Computed values

compound; case; method; remark; harmonic wavenumber ν̃ of the highest-frequency guest mode in a rigid glass matrix [cm⁻¹]; 2nd highest harmonic vibrational wavenumber of the guest in the rigid glass [cm⁻¹]; 3rd highest harmonic frequency from the guest-only partial Hessian [cm⁻¹]; harmonic vibrational frequency of the guest's 4th highest mode with the glass atoms frozen [cm⁻¹]; harmonic vibrational frequency of the guest's 5th highest mode with the glass atoms frozen [cm⁻¹]; harmonic vibrational frequency of the guest's 6th highest mode with the glass atoms frozen [cm⁻¹]
organosilicate glass (SiCOH) with two methyl groups to three Si (modelled as Si27C18O45H54); one CH4 molecule, at one cell's bottleneck, centred 2.17 Å from the nearest atom of the undisturbed glass, closest contact H to H 2.23 Å, at the transition state; r²SCAN+rVV10; the glass is a bond-switching model; 3210; 3140; 3140; 3030; 1550; 1540
amorphous Si4O5N2; one CO2 molecule, at one cell's bottleneck, in a ring of 6 Si, 1 N and 5 O atoms, centred 1.97 Å from the nearest atom of the undisturbed glass, closest contact C to O 2.43 Å, at the transition state; r²SCAN+rVV10; "a learned potential made the glass; for the intact gas, which may also react with the glass"; 2400; 1340; 620; 610; 340; 220